Computed values

The recoil ejection of Ga from the surface of reconstructed amorphous InGaZnO$_4$ with OH (gallium at a depth of 1.74 Å from the slab's highest atom, attached through 4 Ga–O bonds, recoiling perpendicularly outward, 0 K, 1.16 nm² cell) was studied in r2SCAN molecular dynamics (remark: not checked against measurements; a learned potential made the glass; from the kinematics of one elastic head-on hit from behind, so not a sputtering threshold), where its minimum He ion energy to give the threshold recoil equals 77.9 eV, its minimum Ne ion energy to give the threshold recoil equals 23.0 eV, its minimum Ar ion energy to give the threshold recoil equals 17.3 eV, its minimum Kr ion energy to give the threshold recoil equals 16.1 eV, its minimum Xe ion energy to give the threshold recoil equals 17.7 eV and its minimum electron energy to give the threshold recoil equals 373 keV.

Within r2SCAN molecular dynamics, the recoil ejection of Cl from the surface of amorphous HfO2 with 6.7 OH per nm², then modified (OH replaced by Cl: 1.7 per nm²) (kick along the outward normal to the Cl atom, which has 2 Cl-Hf bonds to the surface and lies 2.32 Å below the highest atom, 1.19 nm² cell at 0 K) (remark: not checked against measurements; it probably comes clear as an ion, and the cost of making it neutral is counted; a learned potential made the glass; from the kinematics of one elastic head-on hit from behind, so not a sputtering threshold) is found to have a minimum He ion energy to give the threshold recoil of 18.5 eV, a minimum Ne ion energy to give the threshold recoil of 7.30 eV, a minimum Ar ion energy to give the threshold recoil of 6.78 eV, a minimum Kr ion energy to give the threshold recoil of 8.08 eV, a minimum Xe ion energy to give the threshold recoil of 10.1 eV and a minimum electron energy to give the threshold recoil of 99.4 keV.

The recoil ejection of H from the surface of Si(100)-(2×1), with one H on each dimer atom, then modified (added HF: 3.4 per nm²) (kick along the outward normal to the H atom, which has 1 H-Si bond to the surface and lies 1.92 Å below the highest atom, 1.18 nm² cell at 0 K) was studied in r2SCAN molecular dynamics (remark: this method missed its lab check on differences between elements' cohesive energies; from the kinematics of one elastic head-on hit from behind, so not a sputtering threshold), where its minimum He ion energy to give the threshold recoil equals 5.62 eV, its minimum Ne ion energy to give the threshold recoil equals 19.9 eV, its minimum Ar ion energy to give the threshold recoil equals 37.6 eV, its minimum Kr ion energy to give the threshold recoil equals 76.9 eV, its minimum Xe ion energy to give the threshold recoil equals 119 eV and its minimum electron energy to give the threshold recoil equals 1.66 keV.

Within r2SCAN molecular dynamics, the recoil ejection of Mo from the surface of bare Mo(100) (kick 25° from the outward normal at a random open azimuth to the Mo atom, which has 9 Mo-Mo bonds to the surface and is outermost, 0.79 nm² cell at 0 K) (remark: this method missed its lab check on differences between elements' cohesive energies; a weaker kick sends it skimming sideways, and might free it in the end; from the kinematics of one elastic head-on hit from behind, so not a sputtering threshold) is found to have a minimum He ion energy to give the threshold recoil of 55.1 eV, a minimum Ne ion energy to give the threshold recoil of 14.8 eV, a minimum Ar ion energy to give the threshold recoil of 10.2 eV, a minimum Kr ion energy to give the threshold recoil of 8.51 eV, a minimum Xe ion energy to give the threshold recoil of 8.68 eV and a minimum electron energy to give the threshold recoil of 289 keV.

The recoil ejection of Cl from the surface of hydroxylated α-Al2O3(0001), with 15.3 bridging OH per nm², then modified (added HCl: 0.7 per nm²) (kick along the outward normal to the Cl atom, which has no covalent bonds to the surface and is outermost, 1.37 nm² cell at 0 K) was studied in r2SCAN molecular dynamics (remark: not checked against measurements; it's an ion on the surface but leaves neutral, so this includes moving an electron; from the kinematics of one elastic head-on hit from behind, so not a sputtering threshold), where its minimum He ion energy to give the threshold recoil equals 15.9 eV, its minimum Ne ion energy to give the threshold recoil equals 6.28 eV, its minimum Ar ion energy to give the threshold recoil equals 5.83 eV, its minimum Kr ion energy to give the threshold recoil equals 6.95 eV, its minimum Xe ion energy to give the threshold recoil equals 8.67 eV and its minimum electron energy to give the threshold recoil equals 86.5 keV.

Within r2SCAN molecular dynamics, the recoil ejection of Br from the surface of initially clean asymmetric-dimer Ge(100)-p(2×2) with HBr added to a coverage of 4.7 × 10¹⁴ cm⁻² (Br recoil perpendicular to and away from the surface, outermost site, 1 Br–Ge surface bond, cell area 1.28 nm², 0 K) (remark: this method missed its lab check on differences between elements' cohesive energies; from the kinematics of one elastic head-on hit from behind, so not a sputtering threshold) is found to have a minimum He ion energy to give the threshold recoil of 21.5 eV, a minimum Ne ion energy to give the threshold recoil of 6.06 eV, a minimum Ar ion energy to give the threshold recoil of 4.39 eV, a minimum Kr ion energy to give the threshold recoil of 3.90 eV, a minimum Xe ion energy to give the threshold recoil of 4.15 eV and a minimum electron energy to give the threshold recoil of 126 keV.

Within r2SCAN molecular dynamics, the recoil ejection of F from the surface of fluorinated wurtzite ZnO(0001), with 5.6 bridging F per nm² (kick along the outward normal to the F atom, which has 3 F-Zn bonds to the surface and lies 0.01 Å below the highest atom, 1.08 nm² cell at 0 K) (remark: not checked against measurements; the fragment may still share charge with the slab where its flight was stopped; not converged with the k-mesh; from the kinematics of one elastic head-on hit from behind, so not a sputtering threshold) is found to have a minimum He ion energy to give the threshold recoil of 9.38 eV, a minimum Ne ion energy to give the threshold recoil of 5.40 eV, a minimum Ar ion energy to give the threshold recoil of 6.17 eV, a minimum Kr ion energy to give the threshold recoil of 8.95 eV, a minimum Xe ion energy to give the threshold recoil of 12.2 eV and a minimum electron energy to give the threshold recoil of 44.7 keV.